W2C (P-31m, no. 162), dissolved Ta, rich limits set by the pure elements or spontaneous vacancies, ignoring other compounds / DFT-r2SCAN (remark: this method missed its lab check) / Q (V_W mechanism, equilibrium, W-rich, from the most stable site) 4.44 eV / equilibrium activation energy for diffusion by the W vacancy mechanism, relative to its most stable site (C-rich limit) 4.40 eV
WC (P-6m2, no. 187), dissolved Sn, rich limits set by the pure elements or spontaneous vacancies, ignoring other compounds / RPBE on r2SCAN geometries (remark: the same calculation in r2SCAN missed its lab check) / Q (V_W mechanism, equilibrium, W-rich, from the most stable site) 9.24 eV / equilibrium activation energy for diffusion by the W vacancy mechanism, relative to its most stable site (C-rich limit) 8.83 eV
WSi2 (I4/mmm, no. 139), dissolved Hf, rich limits set by the pure elements or spontaneous vacancies, ignoring other compounds / DFT-r2SCAN (remark: this method missed its lab check; may not be converged with the cell's size; this route is in doubt) / Q (V_W mechanism, equilibrium, W-rich, from the most stable site) 10.15 eV / equilibrium activation energy for diffusion by the W vacancy mechanism, relative to its most stable site (Si-rich limit) 9.21 eV